| Formula | Symmetry | Case | Theory | Theoretical direct gap Eg,dir [eV] | experiment |
|---|---|---|---|---|---|
| Li₄I₃Cl | Pm3̄m | - | LAK | 5.047 | - |
| PtSnSe₄ | - | sheet, biaxially strained in plane by +2% | PBE | 1.321 | - |
| Ca₃SiS | P3m1 | - | revPBE | 0.952 | - |
| zinc-blende gallium(III) arsenide | - | uniaxial strain ∥ [110]: -0.8% | LDA | 0.410 | unstrained GaAs (zincblende, F-43m): band gap = 1.42 eV (298 K) |